GGA-PBEsol predicts that Pb4CdSTe4 (#166) has a formation energy of -0.38 eV/atom.

vdW-DF3-opt1 gives HfSeH2 (R-3m) (-3% biaxial strain in the (0001) plane) (remark: without LO-TO splitting) a maximum zone-center phonon frequency (no LO-TO splitting) of 1520 cm-1.

SevenNet-0 (machine-learned potential) gives Sr4IrAu (#123) a V/N of 35.2 Å³ per atom.

HSE predicts that Y4Sn3Ge (#8) has a formation energy of -0.88 eV/atom.

BEEF-vdW gives CaPd2Ga3 (P6/mmm) a V/N of 18.7 Å³ per atom.

r²SCAN predicts that CaSr3S4 (P4/mmm) has a Debye temperature (elastic) of 363.9 K.

LMBJ predicts that Cs4TlF5 (#79) (remark: doubtful) has a m_e* of 2.53 m₀.

r²SCAN predicts that NbAsS (#71) (in the unit cell of NbPS) has a lowest zone-centre optic mode frequency (negative when imaginary) of 99.59 cm-1.

PBEsol+U+SOC predicts that BaSr2NiSi2O8 (P-3m1) (remark: doubtful) has an orientationally averaged effective hole mass (harmonic average) of 2.219 m₀.

DFT-LDA predicts that Ba2ZrGeO6 (Fm-3m) has a V/N of 12.8 Å³ per atom.

PET-OMAD-S (machine-learned potential) gives NbRh2Pd (#123) a lowest zone-centre optic mode frequency (negative when imaginary) of 126.7 cm-1.

GGA-PBEsol predicts that YCuOTe (#129) (remark: doubtful) has an orientationally averaged effective hole mass (harmonic average) of 0.397 m₀.

rVV10 gives HfZr3Se6Te2 (#156) ((0001) in-plane biaxial strain of +1.5%) an electronic DOS in a window of about ±0.4 eV centered on the Fermi energy of 0.254 states/eV per atom, an elastic strain energy of 4.199 meV atom⁻¹ and a mean biaxial stress (tension positive) of 1.577 GPa.

r²SCAN predicts that LaCuOS (#129) has a lattice parameter a of 3.977 Å, a unit-cell edge length c of 8.530 Å, a density of 6.167 g/cm3 and an average nearest-neighbor distance ⟨d_NN⟩ of 2.381 Å. In the lab, LaCuOS (P4/nmm) shows a = 3.993, c = 8.553 Å (ZrCuSiAs type) and a density of 6.14 g/cm³ (measured density).

GGA-PBEsol predicts that Mg2NbAg3 (#123) has a formation energy of -0.04 eV/atom.

r²SCAN gives Li2RbPSe4 (#121) an orientationally averaged effective hole mass (harmonic average) of 2.138 m₀ and a maximum phonon frequency at Γ (simulation cell) of 424.3 cm-1.